Computed values

BiTeO₄ (space group Cc) / derived from HSE06, and from the study of self-trapping (r2SCAN, with the carrier's self-interaction removed), with any spin-orbit correction / calculated self-trapped electron level above the VBM (any SOC correction included in the gap) 1.52 eV
Nb₄W₅ (space group I4/mmm) / DFT (r2SCAN) / E_f -0.04 eV atom⁻¹
Ga₇AlSb₈ (110) surface (space group F4̄3m) / DFT (r2SCAN) / surface energy σ 0.58 J m⁻²
LiGaGe₂Se₆ (space group Cc) / DFT (r2SCAN) / average volume per atom 27.1 Å³/atom